Computed values

β-Ga2O3, chlorine–zinc complex (Cl_O–Zn_Ga), charge +1, spin 1/2, on the Ga site with 4 O at a mean 1.84 Å and the O site with 3 Ga at a mean 1.91 Å, about C1 symmetry, nucleus: Ga with 6 O at 1.92 to 2.08 Å, 2.01 Å from the atom with the most spin by PBEsol on HSE06 geometries (remark: the isotropic part lacks core polarization) → isotropic ⁶⁹Ga hyperfine coupling a -42.6 MHz, axial ⁶⁹Ga hyperfine coupling b (A∥ = a + 2b) -0.13 MHz
amorphous In-Ga-Zn oxide (In:Ga:Zn = 3:1:1), O atom (bonded to 3 In and 1 Zn at 1.91 to 2.46 Å), defect-free, quenched sample 6 by HSE06 on r²SCAN geometries (remark: such values missed their lab check; a learned potential made the glass; the sign means little, as η is near 1) → quadrupole coupling C_Q of ¹⁷O 3.24 MHz
3C-SiC, gallium at the silicon position (Ga_Si), 3C polytype, charge 0, spin 1/2, about C3v symmetry, nucleus: Si with 4 C at 1.86 to 1.90 Å, 1.86 Å from the atom with the most spin, mean of 3 alike by DD-PBE0 on HSE06 geometries (remark: the isotropic part lacks core polarization) → isotropic ²⁹Si hyperfine coupling a 17.7 MHz, axial ²⁹Si hyperfine coupling b (A∥ = a + 2b) -0.75 MHz
wurtzite AlN, strontium at the aluminum position (Sr_Al), charge +2, spin 3/2, about Cs symmetry, nucleus: Al with 4 N at 1.85 to 1.94 Å, 1.94 Å from the atom with the most spin, mean of 2 alike by DD-PBE0 on HSE06 geometries (remark: the ground state is unsure) → quadrupole coupling eQVzz/h of ²⁷Al 9.74 MHz, net spin on the atom (in its Voronoi cell) -0.001 electrons
ordered Mg0.5Zn0.5Se (P-4m2), fluorine at the selenium position (F_Se), ordered phase of the alloy by hybrid DFT (HSE06) (remark: the host's gap may be too narrow; this method missed its lab check) → transition level above valence band (+1/-1) 2.52 eV, transition level below conduction band (+1/-1) 0.42 eV
metathesis reaction TiHCl3 + BH3 → TiH2Cl2 + BH2Cl in the gas phase by r²SCAN-D4//ωB97X-D3(BJ) (remark: not checked against measurements) → reaction enthalpy at 298 K 105.4 kJ/mol
Ga atom dissolved interstitially in amorphous Ga2O3, charge +1, Fermi level at the gap centre, ⟨lowest-energy site⟩ averaged over the simulation cells by DFT (r2SCAN) (remark: not checked against measurements; a learned potential made the glass; charge or spin leaves the guest in some cells) → solution energy (against bulk Ga) -1.36 eV, solution energy (against a free Ga atom) -4.20 eV
fluorinated (-111)-oriented slab of monoclinic ZrO2 with 18.0 × 10¹⁴ fluorine atoms per cm², ligand transfer F* + In(CH3)3 → CH3* + InF(CH3)2, which hands CH3 to a top Zr atom (originally bonded to 5 F and 3 O), 1.33 nm² surface cell by r²SCAN+rVV10 (remark: the starting site has a lower form; the surface is metastable, as it has a lower form) → zero-point correction to the activation barrier (from the adsorbed state) 0.04 eV, zero-point correction to the transition-state energy (relative to the separated reactants) 0.07 eV, zero-point correction to the adsorption energy before reaction 0.03 eV, zero-point correction to the reaction energy (from the separated reactants to the separated products) 0.01 eV
a-InGaO (In:Ga = 1:1), O atom (bonded to 2 In and 1 Ga; 2.58 Å from the defect) at an O vacancy with one H 3.4 Å away (charge -1; as H on metal; the missing O was bonded to 3 In and 1 Ga; the metals nearest to the vacant site are In at 1.5 Å, In at 2.0 Å, Ga at 2.2 Å, In at 3.3 Å and Ga at 3.6 Å) by HSE06 on r²SCAN geometries (remark: such values missed their lab check; a learned potential made the glass; metals trap two of the electrons, and in HSE06 such forms are almost never as stable as charge +1) → quadrupole coupling C_Q of ¹⁷O 4.58 MHz
MgO with a hydroxylated (111) face carrying bridging OH at an areal density of 13.1 nm⁻², Cl atom (no bond to the surface; accepting 3 H bonds from O; one of 2 alike) of reacted SiH2Cl2 (split into SiH2 (on O) and 2 × Cl (with no bond to the surface)), adsorption density 1.09 nm⁻² by r²SCAN+rVV10 (remark: other products may be lower) → shortest hydrogen-bond length from H to its acceptor (accepted from O) 1.72 Å, height above the adsorbate-free surface's top heavy atom 2.5 Å
grain-boundary diffusion of F along the (20-21)[1-210] symmetric tilt boundary of hcp Ru by DFT (PBEsol) (remark: the same calculation in r2SCAN missed its lab check) → activation energy including any defect formation (along [1-210]) 1.94 eV, activation energy including any defect formation (along [10-1-4]) 3.69 eV, activation energy in the easiest direction minus the bulk's 0.01 eV, activation energy in the easiest direction minus the bulk's, plus the segregation energy -1.65 eV
a-InZnO (In:Zn = 5:1), O atom (bonded to 4 In at 2.03 to 2.28 Å), quenched, defect-free, sample ID 5 by HSE06 on r²SCAN geometries (remark: such values missed their lab check; a learned potential made the glass) → quadrupole coupling C_Q of ¹⁷O -3.58 MHz
reaction Hf(MeCp)2(CH3)* → Hf(MeCp)(CH3)* + (MeCp)* on Hf/N-terminated HfN(100) by RPBE//rev-vdW-DF2 (remark: DFT didn't follow the whole path) → activation barrier from the adsorbed reactant 0.71 eV
amorphous In-Ga-Zn oxide (In:Ga:Zn = 1:1:2), O atom (bonded to 1 In, 2 Ga and 1 Zn; 3.36 Å from the defect) at an O vacancy (charge +2; the missing O was bonded to 4 Zn; nearest metals Zn at 2.2 Å, Zn at 2.5 Å, Zn at 2.6 Å, Ga at 3.3 Å and Ga at 3.6 Å) by DFT (r2SCAN) (remark: such values missed their lab check; a learned potential made the glass) → quadrupole coupling C_Q of ¹⁷O 2.14 MHz, field-gradient asymmetry η 0.27
zinc-blende InP (F-43m), selenium–hydrogen complex (Se_P–H_i), most stable geometry for each charge state by hybrid DFT (HSE06) → lowest principal value of the elastic dipole (positive if it expands the crystal) (charge 0) 4.4 eV, middle principal value of the elastic dipole (positive if it expands the crystal) (charge 0) 4.4 eV, highest principal value of the elastic dipole (positive if it expands the crystal) (charge 0) 4.7 eV
clean Cu(110) surface after addition of 11.2 Cl/nm², recoil ejection of Cl from the surface, momentum imparted along the outward normal to the topmost atom, Cl, held to the surface by 2 Cl-Cu bonds, 0.72 nm² surface cell at 0 K by DFT (r2SCAN) → mean length of its Cl-Cu bonds to the surface (before the kick) 2.23 Å, Bader charge of the kicked Cl (before the kick) -0.53 e, mean Bader charge of the Cu bonded to it (before the kick) 0.52 e
CH3OH on Ir(211) with 1.6 preadsorbed MeCp ligands per nm², surface cell area 1.82 nm² by rev-vdW-DF2 (remark: this method missed its lab check on clean surfaces; the clean surface's cell may differ in width) → change in adsorption energy from the clean surface (positive if weaker) 0.12 eV
Si (Fd-3m), S_Si at a 60-degree perfect dislocation, Burgers vector 1/2⟨110⟩, line along ⟨110⟩, glide plane (111), core structure: glide set, with a 5/7 ring and its core atoms paired along the line, one defect per 15.4 Å of line by HSE06 on r²SCAN geometries (remark: the same calculation in r2SCAN missed its lab check) → binding energy to the dislocation (positive if they attract, Fermi level at mid-gap, charge 0 at the core and +1 in the bulk) 1.74 eV, binding energy to the dislocation (positive if they attract, charge 0) 2.09 eV
HfZrO4 (Pc), Al on Hf's site next to N on O's site, polar orthorhombic phase, Hf and Zr in alternate (001) planes, charge +3, spin 1/2, on the O site with 2 Hf and 1 Zr at a mean 2.11 Å, about C1 symmetry, nucleus: Zr with 7 O at 2.09 to 2.28 Å, 3.19 Å from the atom with the most spin by PBEsol on HSE06 geometries (remark: the isotropic part is numerically unsure by about 3 MHz; the isotropic part lacks core polarization) → isotropic ⁹¹Zr hyperfine coupling a -11.5 MHz
SiH3SiHSiH3 adsorbate on Si-terminated TaSi2(10-12) bearing 6.5 I atoms nm⁻², surface cell area 1.53 nm² by r²SCAN+rVV10//rev-vdW-DF2 (remark: the same calculation in rev-vdW-DF2 missed its lab check on clean surfaces; the surface itself rearranges; the layer rearranges into a higher form than its reference, and a lower one may exist; an adsorbate has partly split; an adsorbed state may be short-lived; the search may have missed a lower arrangement of the layer) → change in adsorption energy from the clean surface (positive if weaker) 2.06 eV
one additional Cl atom incorporated in an amorphous Ru37Ta37N26 matrix, ensemble average over cells, no zero-point contribution by DFT (r2SCAN) (remark: not checked against measurements; a most stable site has a host atom moved to another place, and a lower one may have been missed; a site's energy may be too low, if the glass itself settled; a learned potential made the glass) → solution energy at the most stable site (per atom, from Cl2 gas) -0.21 eV
zinc blende AlN with Ga on 4.17% of the cation sites and La on 4.17% of the cation sites, stress-free, one quasi-random Al44Ga2La2N48 cell by r²SCAN+rVV10 → mean Bader charge of Al 2.49 e, mean Bader charge of La 1.79 e, mean Bader charge of Ga 1.62 e, mean Bader charge of N -2.42 e
hafnon (HfSiO4), titanium–vacancy complex (Ti_Hf–V_Hf), charge -1, spin 1/2, about C1 symmetry, nucleus: Si with 4 O at 1.63 Å, 3.41 Å from the atom with the most spin by PBEsol on HSE06 geometries (remark: this charge is never the stable one) → net spin on the atom (in its Voronoi cell) 0.000 electrons
MFM capacitor at V = 0 (film: Pca21 Hf0.5Zr0.5O2 (001), both electrodes: RuO2 (100) with O termination), 8 cation planes thick, ordered alloy, rutile RuO2 strained to fit the film, abrupt single-domain model, polarization counted from cubic fluorite, with 1 O added for each outermost cation at its top interface by PBEsol on r²SCAN+rVV10 geometries (remark: not checked against measurements; carriers spilled into the film in r2SCAN+rVV10, so barriers and fields reflect a pinned band edge, not the interface; sensitive to spin; such voltages were far off in lab checks, mostly with the wrong sign) → built-in voltage (top electron barrier minus bottom, at zero displacement field) 1.60 V